Simulation summary

[PBE0-D3(BJ) on r²SCAN+rVV10 geometries] organosilica glass (SiCOH) with Si:CH3 = 3:2 (model composition Si27C18O45H54), one He atom, site of lowest insertion energy in one supercell, nearest atom of the unperturbed glass 2.83 Å from its center, tightest contact He–H 2.83 Å (remark: not checked against measurements; the glass is a bond-switching model): gas insertion energy E_ins (w.r.t. the free gas, negative for binding) = -0.05 eV
[PBEsol on rescaled r²SCAN geometries] rhodium aluminide in Pm-3m, no. 221, F_i, preferred site, F with 2 Al nearest neighbors, HF as F source and H2 as by-product (remark: not checked against measurements): solution energy E_sol excluding zero-point energy = 3.87 eV, heat of solution with the ZPE correction calculated in r2SCAN = 3.82 eV
[PBE0-D3(BJ) on r²SCAN+rVV10 geometries] amorphous hydrogenated silicon carbonitride (a-SiCN:H) containing 21 at.% hydrogen (Si46N32C26H28 model), one CO2 molecule, site of lowest insertion energy in one supercell, nearest atom of the unperturbed glass 1.59 Å from its center, tightest contact O–H 1.94 Å (remark: not checked against measurements; the glass is a bond-switching model; for the intact gas, which may also react with the glass): gas insertion energy E_ins (w.r.t. the free gas, negative for binding) = 0.45 eV
[RPBE on r²SCAN geometries] TiAl3 in I4/mmm, Hf on Ti's site (remark: not checked against measurements): E_sol(Hf), μ_Hf = E_bulk(Hf), μ_Ti = E_bulk(Ti) = 0.14 eV
[r2SCAN] TiSi2 in Fddd, interstitial Pt (remark: not checked against measurements): dissolution energy of Pt, referenced to bulk Pt = 1.34 eV
[RPBE on rescaled r²SCAN geometries] tantalum nitride in P-6m2, no. 187, He_i, He dissolved from He gas into its most stable position, adjacent to 3 N and 6 Ta (remark: not checked against measurements): solution energy E_sol excluding zero-point energy = 5.15 eV, heat of solution with the ZPE correction calculated in r2SCAN = 5.32 eV
[RPBE on r²SCAN geometries] excess Ta atom in non-crystalline TiN, largest-void insertion with ionic relaxation, mean of the per-site values (remark: not checked against measurements; a learned potential made the glass): dissolution energy relative to bulk Ta = 0.05 eV
[RPBE on rescaled r²SCAN geometries] titanium in P6_3/mmc, no. 194, bound vacancy–oxygen pair, O coordination: 5 Ti, incl. E_f(vacancy), O source: H2O, H2 released (remark: not checked against measurements; a site further from the vacancy may bind it more): solution energy E_sol excluding zero-point energy = -0.70 eV, heat of solution with the ZPE correction calculated in r2SCAN = -0.91 eV
[r2SCAN] an extra Co atom in amorphous SiO2, charge +3, Fermi level at mid-gap, mean over cells' lowest sites (remark: not checked against measurements; a learned potential made the glass; charge or spin leaves the guest in some cells): dissolution energy relative to bulk Co = 8.21 eV, incorporation energy relative to an isolated Co atom = 3.58 eV
[PBEsol on r²SCAN geometries] Ti2AlN in P63/mmc, interstitial W (remark: not checked against measurements; a lower, disordered structure isn't counted): dissolution energy of W, referenced to bulk W = 3.89 eV
[RPBE on r²SCAN geometries] TiAlN2 in I4_1/amd, no. 141, Sn_Al, atomically ordered alloy (remark: not checked against measurements): E_sol(Sn), μ_Sn = E_bulk(Sn), μ_Al = E_bulk(Al) = 5.35 eV
[r²SCAN+rVV10] amorphous hydrogenated silicon carbonitride (a-SiCN:H) containing 39 at.% hydrogen (Si36N22C28H54 model), one HF molecule, site of lowest insertion energy in one supercell, nearest atom of the unperturbed glass 1.75 Å from its center, tightest contact H–N 1.49 Å (remark: not checked against measurements; the glass is a bond-switching model; for the intact gas, which may also react with the glass): gas insertion energy E_ins (w.r.t. the free gas, negative for binding) = -0.80 eV, ZPE correction to the solution energy = 0.05 eV
[RPBE on r²SCAN geometries] hafnium nitride in Fm-3m, no. 225, Ta_Hf (remark: not checked against measurements): E_sol(Ta), μ_Ta = E_bulk(Ta), μ_Hf = E_bulk(Hf) = 1.57 eV
[optB86b-vdW on r²SCAN geometries] copper dialuminide in I4/mcm, no. 140, Mo_Al, chemical-potential range limited by precipitation of the pure elements or by vacancies forming spontaneously, without other compounds as competing phases (remark: not checked against measurements): E_sol(Mo), Cu-rich, μ_Mo = E_bulk(Mo) = 0.64 eV, E_sol(Mo), Al-rich, μ_Mo = E_bulk(Mo) = 0.88 eV
[r²SCAN+rVV10 on rescaled r²SCAN geometries] copper in Fm-3m, no. 225, bound vacancy–phosphorus pair, P neighboring 12 Cu, incl. vacancy formation, μ_P from P2(g) (remark: not checked against measurements): solution energy E_sol excluding zero-point energy = -1.09 eV, heat of solution with the ZPE correction calculated in r2SCAN = -1.08 eV
[PBEsol on rescaled r²SCAN geometries] scandium trialuminide in Pm-3m, no. 221, H_i, H at its most stable position, relative to H2 gas (remark: not checked against measurements): solution energy E_sol excluding zero-point energy = 0.53 eV, heat of solution with the ZPE correction calculated in r2SCAN = 0.58 eV
[optB86b-vdW on r²SCAN geometries] WSi2 in I4/mmm, Mo on W's site, rich limits set by the pure elements or spontaneous vacancies, ignoring other compounds (remark: not checked against measurements; may not be converged with the cell's size): E_sol(Mo), W-rich, μ_Mo = E_bulk(Mo) = -0.47 eV, E_sol(Mo), Si-rich, μ_Mo = E_bulk(Mo) = -1.39 eV
[r²SCAN+rVV10 on r²SCAN geometries] excess Na atom in non-crystalline Al3O3N, charge state +1, E_F at midgap, averaged over the lowest-energy site of each cell (remark: not checked against measurements; a learned potential made the glass; the glass settled further in some cells): dissolution energy relative to bulk Na = -1.09 eV, incorporation energy relative to an isolated Na atom = -2.22 eV
[rev-vdW-DF2 on r²SCAN+rVV10 geometries] densified vitreous SiO2, one CO2 molecule, site of lowest insertion energy in one supercell, nearest atom of the unperturbed glass 2.48 Å from its center, tightest contact C–O 2.58 Å (remark: not checked against measurements; the glass is a bond-switching model): gas insertion energy E_ins (w.r.t. the free gas, negative for binding) = 0.14 eV
[rev-vdW-DF2 on r²SCAN+rVV10 geometries] borosilicate glass (Si30B8O72 model, Si:B = 15:4), one Ar atom, site of lowest insertion energy in one supercell, nearest atom of the unperturbed glass 3.57 Å from its center, tightest contact Ar–O 3.58 Å (remark: not checked against measurements; the glass is a bond-switching model): gas insertion energy E_ins (w.r.t. the free gas, negative for binding) = -0.29 eV
[r2SCAN] titanium aluminide in P4/mmm, no. 123, S_i, most favorable position, S surrounded by 4 Ti and 2 Al atoms, with respect to S in gaseous S2 (remark: not checked against measurements; run without spin, though r2SCAN would give the crystal moments): solution energy E_sol excluding zero-point energy = -0.18 eV, E_sol (with ZPE) = -0.13 eV
[r²SCAN+rVV10 on r²SCAN geometries] excess Ru atom in non-crystalline Ta3N5, charge state +1, E_F at midgap, averaged over the lowest-energy site of each cell (remark: not checked against measurements; a learned potential made the glass; charge or spin leaves the guest in some cells; the glass settled further in some cells): dissolution energy relative to bulk Ru = -0.16 eV, incorporation energy relative to an isolated Ru atom = -6.83 eV
[RPBE on r²SCAN geometries] pentatitanium trisilicide in P6_3/mcm, no. 193, Ru_Si, chemical-potential range limited by precipitation of the pure elements or by vacancies forming spontaneously, without other compounds as competing phases (remark: not checked against measurements): E_sol(Ru), Ti-rich, μ_Ru = E_bulk(Ru) = -0.32 eV, E_sol(Ru), Si-rich, μ_Ru = E_bulk(Ru) = 1.68 eV
[r²SCAN+rVV10 on r²SCAN geometries] excess Al atom in non-crystalline SiO2, charge state q = 0, lowest-energy site per supercell, averaged over supercells (remark: not checked against measurements; a learned potential made the glass): dissolution energy relative to bulk Al = 1.46 eV, incorporation energy relative to an isolated Al atom = -2.28 eV